r2SCAN+rVV10 predicts that bis(cyclopentadienyl)cobalt adsorbed on a full inhibitor layer of acetic acid (bound by AcOH + OH* → C2H3O2* + H2O; 3.4 per nm²), less one molecule per cell, on amorphous SiO2 with 4.1 OH per nm² (1.45 nm² cell) (remark: one patch of a glass that a learned potential made; the slab has a lower form) has a nearest-neighbor distance from the molecule's H to surface Si of 3.02 Å, a height of the precursor Co atom above the topmost heavy atom of the undisturbed layer of 0.1 Å and a net molecular charge in the adsorbed state (Bader partitioning) of 0.03 e.